Computed values

1. In3Ga2Al3P8 (Cm, monoclinic), cadmium substituting for indium (site 2 of 3), 1 in 6: r2SCAN energy of substitution 1.16 eV
2. ordered PbS0.5Se0.5 (Pm, monoclinic), nitrogen substituting for sulfur (site 2 of 3), 1 in 6: PBEsol (remark: doubtful) energy of substitution 3.43 eV